Calculated properties

HSE06 predicts that Ir₇SbSi₁₀ in P1 (pair in the far arrangement) (remark: doubtful: it includes the strain energy of another functional's geometry) has a pair binding energy (negative = bound) of -0.513 eV.
SevenNet-0+D3(BJ) (machine-learned potential) gives TiGa₆AlAs₈ in P1 (middle one of the dopant pairs) a pair binding energy (negative = bound) of -0.182 eV.
OFR2 gives Co6Al5CdSi3 in P31m (middle pair) (remark: doubtful: it includes the strain energy of another functional's geometry) a pair binding energy (negative = bound) of -0.199 eV.
PBEsol predicts that Ag₄Cu₄Ti₂SeS₇ in Cm (middle one of the dopant pairs) has a pair binding energy (negative = bound) of -0.021 eV.
SevenNet-0 (machine-learned potential) gives Hf₂Zr₄Nb₂CN₇ in C2/m (near configuration) a pair binding energy (negative = bound) of 0.042 eV.
CHGNet 0.3.0 (machine-learned potential) predicts that Fe₅AgGe₂ in P-4m2 (middle one of the dopant pairs) has a pair binding energy (negative = bound) of -0.204 eV.
rVV10 gives Ga₁₀Al₆PSe₁₃S₂ in P3m1 (middle one of the dopant pairs) (remark: doubtful: the reference from which the result counts may be unsound) a pair binding energy (negative = bound) of -0.430 eV.
HSE06 predicts that In₂Al₉GeAs₂Sb₁₀ in Cm (pair in the far arrangement) (remark: doubtful: it includes the strain energy of another functional's geometry) has a pair binding energy (negative = bound) of 0.146 eV.
HSE06 gives Ag11AuSn4 in Pm (close pair) (remark: doubtful: it includes the strain energy of another functional's geometry) a pair binding energy (negative = bound) of 0.040 eV.
r²SCAN predicts that Cu4Zn2Sn2TeS5Se2 in P1 (close pair) has a pair binding energy (negative = bound) of 0.057 eV.
HSE06 predicts that Sr4Sn2PO7 in Cm (close pair) (remark: doubtful: it includes the strain energy of another functional's geometry) has a pair binding energy (negative = bound) of -4.204 eV.
r²SCAN gives Mg₁₁AuZn₂Ga₂ in P1 (middle one of the dopant pairs) (remark: doubtful: the cell, or its vacuum, may be too small for this result) a pair binding energy (negative = bound) of -0.198 eV.
HSE06 predicts that Ti₂Cu₂Al₁₁Ga in P1 (near configuration) (remark: doubtful: it includes the strain energy of another functional's geometry) has a pair binding energy (negative = bound) of -0.168 eV.
r²SCAN gives Mg7PdC4 in Fd-3m (far pair) (remark: doubtful) a pair binding energy (negative = bound) of -1.028 eV.
GAM predicts that Ge3Bi10Se2Te21 in Cm (middle pair) (remark: doubtful: it includes the strain energy of another functional's geometry) has a pair binding energy (negative = bound) of -0.336 eV.
rMS-RPBEl gives In₃Si₃PTe₈ in P1 (near configuration) (remark: doubtful: it includes the strain energy of another functional's geometry) a pair binding energy (negative = bound) of 0.047 eV.
HSE06 gives Y3Ta6ON11 in Cm (far pair) (remark: doubtful: it includes the strain energy of another functional's geometry) a pair binding energy (negative = bound) of 1.243 eV.
SevenNet-l3i5 (machine-learned potential) predicts that Al₂₅Te₂P₂₇ in Cm (near configuration) has a pair binding energy (negative = bound) of 0.093 eV.
PET-OMAD-S (machine-learned potential) gives Ta₉Zn₂Pd₂₅ in Cm (near configuration) a pair binding energy (negative = bound) of 0.297 eV.
HSE06 gives Pd13Pt2Au18 in P1 (middle pair) (remark: doubtful: it includes the strain energy of another functional's geometry) a pair binding energy (negative = bound) of 0.182 eV.
PBEsol predicts that Zr₆Ni₂Si₅Ge in P1 (pair in the far arrangement) (remark: doubtful: the reference from which the result counts may be unsound) has a pair binding energy (negative = bound) of -0.006 eV.
LDA gives Mg₅InY₈Ga₂ in P4/mmm (middle one of the dopant pairs) (remark: doubtful: it includes the strain energy of another functional's geometry) a pair binding energy (negative = bound) of -0.013 eV.
SCAN+rVV10 predicts that MgCd₇Se₄Te₄ in Cm (middle one of the dopant pairs) (remark: doubtful: it includes the strain energy of another functional's geometry) has a pair binding energy (negative = bound) of 0.110 eV.
HSE06 predicts that Nb5AsTe2 in Cm (close pair) (remark: doubtful: it includes the strain energy of another functional's geometry) has a pair binding energy (negative = bound) of 0.084 eV.